Calculated properties

r²SCAN+rVV10 gives the reaction RuO4 → RuO3* + O* (dissociative adsorption) on Mo(110) clean surface (1.12 nm² supercell) (remark: this method missed its lab check on barriers; a lower path may exist; no saddle was found) an activation barrier (from the start of the path) of 0.00 eV.
rev-vdW-DF2//r²SCAN+rVV10 predicts that the reaction O-H* + TiI4 → O-TiI3* + HI on methylated amorphous SiO2 (a model of SiOCH), with 2.8 Si-CH3 and 1.4 OH per nm² (1.45 nm² cell) (remark: r2SCAN+rVV10 missed its lab check on barriers; one patch of a glass that a learned potential made; the slab may have a lower form) has an activation barrier (from the adsorbed state) of 0.51 eV and a transition-state energy (relative to the separated reactants) of -0.04 eV.
r²SCAN+rVV10 predicts that the reaction H* + H* → H2(g) (recombinative desorption) at two neighbouring top atoms (Ga-H and Ga-H) on H-covered GaN(0001), with one Mg atom in the nearest like top site that isn't bonded to the site (θ(H) = 3/4, in-plane cell area 1.05 nm²) (remark: this method missed its lab check on barriers; a higher saddle may lie on the way; other bonds change too; the saddle covers only a later part of the step; the surface rearranged as it relaxed) has an activation barrier of 0.87 eV and a reverse barrier (from the adsorbed products) of 0.80 eV.
HSE06-D3(BJ)//r²SCAN+rVV10 predicts that the reaction SiH2Cl2(g) → SiHCl2* + H* (dissociative adsorption) at the two atoms of one dimer (bare Si and bare Si) on otherwise H-covered Si(001)-2×1 (2.36 nm² cell) (remark: r2SCAN+rVV10 missed its lab check on barriers) has an activation barrier (from the adsorbed state) of 0.09 eV, a transition-state energy (relative to the separated reactants) of -0.40 eV, a reverse barrier of 2.22 eV and an overall barrier (largest rise from any state to a later one) of 0.09 eV.
RPBE//r²SCAN+rVV10 predicts that the etch step (*N)2(*NH)Si(OH) + HF(g) → (*N)(*NH)SiF(OH) + *NH (HF breaking the Si-N back bond (to *N), with a neighbouring group of the surface as the proton's relay) on β-Si3N4(0001) with 6.0 × 10¹⁴ OH/cm² and 6.0 × 10¹⁴ NH/cm² (cell area 1.50 nm²) (remark: r2SCAN+rVV10 missed its lab check on barriers; the surface is metastable, as it has a lower form) has an activation barrier (from the adsorbed state) of 1.49 eV, a transition-state energy (relative to the separated reactants) of 1.22 eV, a reverse barrier (from an intermediate) of 0.79 eV and an overall barrier (largest rise from any state to a later one) of 1.49 eV.
rev-vdW-DF2//r²SCAN+rVV10 gives the ligand transfer F* + Hhfac → hfac* + HF, which hands hfac to a top Al atom (originally bonded to 2 O and 2 F) on F-covered amorphous Al2O3 (7.2 F atoms/nm²) (1.11 nm² supercell) (remark: r2SCAN+rVV10 missed its lab check on barriers; a lower path may exist; one patch of a glass that a learned potential made; the barrier may be largely the molecule's release from another site; the surface is metastable, as it has a lower form) an activation barrier (from the adsorbed state) of 1.17 eV, a transition-state energy (relative to the separated reactants) of -0.02 eV and a reverse barrier (from the adsorbed products) of 0.44 eV.
HSE06-D3(BJ)//r²SCAN+rVV10 with a ωB97M-V cluster correction gives the reaction Cl* + H* → HCl(g) (recombinative desorption) at the two atoms of one dimer (Si-Cl and Si-H) on otherwise H-covered Si(001)-2×1, with one C atom just under the site (2.36 nm² cell) (remark: r2SCAN+rVV10 missed its lab check on barriers; no saddle was found) an activation barrier of 3.24 eV.
HSE06-D3(BJ)//r²SCAN+rVV10 gives the reaction SiH4 → SiH3* + H* on clean Ge(100)-p(2×2) with buckled dimers (surface cell area 1.28 nm²) (remark: r2SCAN+rVV10 missed its lab check on barriers; a lower path may exist) an activation barrier (from the adsorbed state) of 0.68 eV and a transition-state energy (relative to the separated reactants) of 0.20 eV.
HSE06-D3(BJ)//r²SCAN+rVV10 gives the reaction NH2* + H* → NH* + H2(g) (elimination from an adsorbed fragment; the group's H leaves with the other site's H) at two neighbouring top atoms (Al-NH2 and Al-H) on (0001) surface of AlN, hydrogen-terminated away from the reaction site (θ(H) = 3/4, in-plane cell area 1.00 nm²) (remark: not checked against measurements; the surface rearranged as it relaxed) an activation barrier of 1.48 eV and a reverse barrier (from the adsorbed products) of 0.82 eV.
RPBE//r²SCAN+rVV10 gives the etch step NF3(g) → F (on 3 Ag) + NF2 (near the surface, with no covalent bond to it) (NF3 breaking its N-F bond) on bare Ag(111) surface (1.15 nm² supercell) (remark: not checked against measurements; a structure isn't fully relaxed; the path was followed in a higher electronic state) an activation barrier (from the adsorbed state) of 0.20 eV, a transition-state energy (relative to the separated reactants) of 0.36 eV, a reverse barrier of 0.86 eV and an overall barrier (largest rise from any state to a later one) of 0.36 eV.
rev-vdW-DF2//r²SCAN+rVV10 predicts that the reaction O-Hf(NEtMe)3* + H2O → O-Hf(NEtMe)2(OH)* + HNEtMe (co-reactant's ligand exchange; following O-H* + Hf(NEtMe)4 → O-Hf(NEtMe)3* + HNEtMe; the grafted Hf is bonded to one O and one OH of the surface) on amorphous Ta2O5 with 4.7 OH groups per square nanometer (1.27 nm² supercell) (remark: r2SCAN+rVV10 missed its lab check on barriers; a barrierless path may exist; a higher saddle may lie on the way; one patch of a glass that a learned potential made) has an activation barrier (from the adsorbed state) of 0.76 eV, a transition-state energy (relative to the separated reactants) of -0.06 eV, a reverse barrier (from the adsorbed products) of 0.92 eV and an overall barrier (largest rise from any state to a later one, desorption included) of 0.84 eV.
optB88-vdW//r²SCAN+rVV10 predicts that the reaction TiCl4 → TiCl3* + Cl* at a full inhibitor layer of acetylacetone (enol) (bound by Hacac → C5H7O2* + ½ H2; 3.4 per nm²) on bare TiN(100) (1.78 nm² cell) (remark: not checked against measurements; the adsorbed precursor is ionized, so this holds only at about one per cell) has an activation barrier (from the adsorbed state) of 1.54 eV.